First-principles data

## unfunctionalized (101̄0) face of ZnO in the wurtzite structure, surface Zn atom (bonded to H and 3 O; 0.1 Å above the adsorbate-free surface's top heavy atom) beside reacted Si2H6 (split into H4Si2 (on O and Zn) and 2 × H (on Zn)), adsorbed at an areal density of 0.75/nm²
r2SCAN ΔSCF on r2SCAN+rVV10 geometries results
remark: its lab check passed, but had no case like this; other products may be lower
Zn 2p3/2 binding energy shift relative to the substrate peak: 0.86 eV
ΔBE_initial(Zn 2p3/2) vs. substrate peak: 0.97 eV
screening component of the substrate-referenced zinc 2p3/2 binding-energy shift: -0.11 eV

## hydroxyl-covered hexagonal La₂O₃(0001) bearing 10.0 OH groups per square nanometer, Zn atom (in C2H5Zn; bonded to C, and to 3 O of the surface) of the adsorbed product of the step O-H* + ZnEt2 → O-ZnEt* + C2H6, adsorbed at an areal density of 0.83/nm²
r2SCAN ΔSCF on r2SCAN+rVV10 geometries results
remark: not checked against measurements; one of several forms of this termination; the surface is metastable, as it has a lower form; the product may have lower forms; a little less sure, as it converged slowly
core-level Zn 2p3/2 binding-energy shift relative to Zn bonded to 2 C in gaseous ZnEt2: -3.51 eV
final-state (screening) part of the Zn 2p3/2 shift (relative to Zn bonded to 2 C in gaseous ZnEt2): -0.80 eV